formula; symmetry; system; theory; result
ZrV2S; Cmcm; -; PET-OMat-S (machine-learned potential); lowest q = 0 optical phonon frequency ν_opt (minus sign if imaginary) 135.4 cm^-1
FeCo3Al2; P4/mmm, tetragonal; +1% uniaxial strain along [001]; MACE-MPA-0 (machine-learned potential); atomic volume 11.7 Å³/atom
Rb2SiAsP; Ima2, orthorhombic; -; DFT-r2SCAN; electron effective mass m* 0.67 mₑ
L12 VPd3; -; -; MACE-MPA-0 (machine-learned potential); lowest q = 0 optical phonon frequency ν_opt (minus sign if imaginary) 119.7 cm^-1